compound; space group; functional; result
BaEuMgTe₃; Cmcm; r²SCAN+rVV10; "mean Bader basin volume V_Bader of Ba 29.8 Å^3; mean Bader basin volume V_Bader of Eu 21.6 Å^3; mean Bader basin volume V_Bader of Mg 7.2 Å^3; mean Bader basin volume V_Bader of Te 51.2 Å^3"
CaBiVO₅; Pbca; DFT-r2SCAN; "mean Bader basin volume V_Bader of Ca 11.9 Å^3; mean Bader basin volume V_Bader of Bi 21.4 Å^3; mean Bader basin volume V_Bader of V 7.5 Å^3; mean Bader basin volume V_Bader of O 15.6 Å^3"
CsNbS₆; Cc; r²SCAN+rVV10; "mean Bader basin volume V_Bader of Cs 38.2 Å^3; mean Bader basin volume V_Bader of Nb 11.5 Å^3; mean Bader basin volume V_Bader of S 26.5 Å^3"
Ni21Sn2B6; Fm-3m; DFT-r2SCAN; "mean Bader basin volume V_Bader of Ni 10.2 Å^3; mean Bader basin volume V_Bader of Sn 15.1 Å^3; mean Bader basin volume V_Bader of B 7.2 Å^3"
YCoPdSi₂; I4̄m2; DFT-r2SCAN; "mean Bader basin volume V_Bader of Y 14.7 Å^3; mean Bader basin volume V_Bader of Co 14.0 Å^3; mean Bader basin volume V_Bader of Pd 19.2 Å^3; mean Bader basin volume V_Bader of Si 16.0 Å^3"
MnP-type CoAs; -; DFT-r2SCAN; "mean Bader basin volume V_Bader of Co 10.5 Å^3; mean Bader basin volume V_Bader of As 15.9 Å^3"
Rb₂VCl₄; I4/mmm; r²SCAN+U+rVV10; "mean Bader basin volume V_Bader of Rb 27.8 Å^3; mean Bader basin volume V_Bader of V 11.1 Å^3; mean Bader basin volume V_Bader of Cl 31.3 Å^3"
Lu₄Os₇Ge₆; Im3̄m; DFT-r2SCAN; "mean Bader basin volume V_Bader of Lu 12.8 Å^3; mean Bader basin volume V_Bader of Os 19.3 Å^3; mean Bader basin volume V_Bader of Ge 15.8 Å^3"
Ba2Au6ZnSi; Fm-3m; DFT-r2SCAN; "mean Bader basin volume V_Bader of Ba 26.2 Å^3; mean Bader basin volume V_Bader of Au 28.3 Å^3; mean Bader basin volume V_Bader of Zn 11.9 Å^3; mean Bader basin volume V_Bader of Si 10.1 Å^3"
MgGaAl₁₄; Amm2; DFT-r2SCAN; "mean Bader basin volume V_Bader of Mg 5.7 Å^3; mean Bader basin volume V_Bader of Ga 21.7 Å^3; mean Bader basin volume V_Bader of Al 16.7 Å^3"
MgPdP; P-62m; DFT-r2SCAN; "mean Bader basin volume V_Bader of Mg 5.7 Å^3; mean Bader basin volume V_Bader of Pd 19.0 Å^3; mean Bader basin volume V_Bader of P 22.0 Å^3"
Mn₂Pd₄AlSn; R3̄m; DFT-r2SCAN; "mean Bader basin volume V_Bader of Mn 11.2 Å^3; mean Bader basin volume V_Bader of Pd 19.1 Å^3; mean Bader basin volume V_Bader of Al 7.4 Å^3; mean Bader basin volume V_Bader of Sn 17.3 Å^3"
Ba2CeAcSe4; P2/m; r²SCAN+rVV10; "mean Bader basin volume V_Bader of Ba 28.4 Å^3; mean Bader basin volume V_Bader of Ce 23.5 Å^3; mean Bader basin volume V_Bader of Ac 27.0 Å^3; mean Bader basin volume V_Bader of Se 37.5 Å^3"
Sc₃Pd₂PtIn₃; P6̄2m; DFT-r2SCAN; "mean Bader basin volume V_Bader of Sc 11.8 Å^3; mean Bader basin volume V_Bader of Pd 25.6 Å^3; mean Bader basin volume V_Bader of Pt 24.4 Å^3; mean Bader basin volume V_Bader of In 21.5 Å^3"
Mg₂Ag₃Zn₂; C2/m; DFT-r2SCAN; "mean Bader basin volume V_Bader of Mg 6.1 Å^3; mean Bader basin volume V_Bader of Ag 23.7 Å^3; mean Bader basin volume V_Bader of Zn 16.9 Å^3"
YCuMgTe3; P21/m; r²SCAN+rVV10; "mean Bader basin volume V_Bader of Y 16.7 Å^3; mean Bader basin volume V_Bader of Cu 14.2 Å^3; mean Bader basin volume V_Bader of Mg 6.6 Å^3; mean Bader basin volume V_Bader of Te 40.5 Å^3"